r²SCAN predicts that Ta2O5 [Cmmm] has a lattice constant a of 3.838 Å, a lattice constant b of 13.03 Å, a lattice constant c of 3.858 Å, a density of 7.604 g/cm³, a mean distance to the nearest neighbour of 1.933 Å and a shortest distance from O to its first shell of neighbours of 1.899 Å. In experiments on Ta2O5 (phase not stated), the density is 8.2 g/cm³ (given as specific gravity).
r²SCAN gives trigonal InGa2PSb2 [#156] a lattice constant a of 4.277 Å, a lattice constant c of 10.58 Å, a density of 5.240 g/cm³, a mean distance to the nearest neighbour of 2.550 Å, a shortest distance from Sb to its first shell of neighbours of 2.636 Å and a longest distance from Sb to its first shell of neighbours of 2.807 Å.
r²SCAN gives monoclinic ZrS2 [#11] a lattice constant a of 5.100 Å, a lattice constant b of 3.851 Å, a lattice constant c of 6.597 Å, a density of 4.186 g/cm³, a mean distance to the nearest neighbour of 2.573 Å and a β of the conventional cell of 108.0 °. Experimentally, ZrS2 (hexagonal, P-3m1) has a density of 3.82 g/cm³ (theoretical density).
PBEsol gives MgZr6Al [P4/mmm] a lattice constant a of 4.381 Å, a lattice constant c of 8.724 Å, a density of 5.937 g/cm³ and a mean distance to the nearest neighbour of 3.060 Å.
r²SCAN predicts that orthorhombic Be4SO3 [#38] (ε_biax = +2% in the (001) plane) has a lattice constant a of 2.953 Å, a lattice constant b of 6.819 Å, a lattice constant c of 7.270 Å, a density of 2.634 g/cm³, a mean distance to the nearest neighbour of 1.705 Å and a shortest distance from Be to its first shell of neighbours of 1.602 Å.
PBEsol gives tetragonal Zr2N [#136] a lattice constant a of 5.368 Å, a lattice constant c of 3.274 Å, a density of 6.914 g/cm³, a mean distance to the nearest neighbour of 2.249 Å and a shortest distance from Zr to another atom of 2.249 Å.
r²SCAN+rVV10 gives Pb2SnBr6 [R-3m] (at 2 GPa) a lattice constant a of 4.276 Å, a lattice constant c of 54.19 Å, a density of 5.879 g/cm³, a mean distance to the nearest neighbour of 2.989 Å, a shortest distance from Br to its first shell of neighbours of 2.962 Å and a longest distance from Br to its first shell of neighbours of 3.003 Å.
r²SCAN predicts that Hg2MnZnS2Se2 [P1] (-1.5% biaxial strain in the (001) plane) has a lattice constant a of 4.047 Å, a lattice constant b of 7.032 Å, a lattice constant c of 7.903 Å, a density of 6.351 g/cm³, a mean distance to the nearest neighbour of 2.452 Å and a shortest distance from Zn to its first shell of neighbours of 2.357 Å.
PBEsol predicts that orthorhombic BaAg2P4 [#70] has a lattice constant a of 6.729 Å, a lattice constant b of 8.280 Å, a lattice constant c of 21.81 Å, a density of 5.215 g/cm³ and a mean distance to the nearest neighbour of 2.424 Å.
r²SCAN predicts that tetragonal Ti2NbSi2 [#127] has a lattice constant a of 6.702 Å, a lattice constant c of 3.416 Å, a density of 5.299 g/cm³, a mean distance to the nearest neighbour of 2.506 Å and a mean distance from Nb to its 4 nearest neighbours of 2.646 Å.
HSE06 gives rhombohedral BaHfS3 [#167] a lattice constant a of 7.088 Å, a lattice constant c of 16.98 Å, a density of 5.554 g/cm³ and a mean distance to the nearest neighbour of 2.645 Å.
r²SCAN gives CsNa2RhCl6 [R-3] (at 8 GPa) a lattice constant a of 6.162 Å, a lattice constant c of 20.20 Å, a density of 3.708 g/cm³, a mean distance to the nearest neighbour of 2.448 Å, a shortest distance from Rh to its first shell of neighbours of 2.320 Å and a longest distance from Rh to its first shell of neighbours of 2.320 Å.
r²SCAN predicts that monoclinic Mg2Si2PSbAs2 [#5] (ε_biax = -1.5% in the (001) plane) has a lattice constant a of 12.01 Å, a lattice constant b of 5.886 Å, a lattice constant c of 6.073 Å, a density of 3.556 g/cm³, a mean distance to the nearest neighbour of 2.381 Å and a shortest distance from P to its first shell of neighbours of 2.249 Å.
r²SCAN predicts that alpha-rhombohedral B (external pressure of 10 GPa) has a lattice constant a of 4.827 Å, a lattice constant c of 12.36 Å, a density of 2.592 g/cm³, a mean distance to the nearest neighbour of 1.702 Å, a shortest distance from B to its first shell of neighbours of 1.644 Å and a longest distance from B to its first shell of neighbours of 1.966 Å. In experiments on B (α-rhombohedral, R-3m) at ambient pressure, a = 4.91, c = 12.57 Å. In experiments on B (β-rhombohedral, R-3m) at ambient pressure, the density is 2340 kg/m³.
r²SCAN predicts that hexagonal MgScAu2Si2 [#187] has a lattice constant a of 4.190 Å, a lattice constant c of 6.897 Å, a density of 8.225 g/cm³ and a mean distance to the nearest neighbour of 2.596 Å.
r²SCAN+rVV10 predicts that BiSb3Se4Te2 [R3m] has a lattice constant a of 4.148 Å, a lattice constant c of 59.09 Å, a density of 6.480 g/cm³ and a mean distance to the nearest neighbour of 2.890 Å.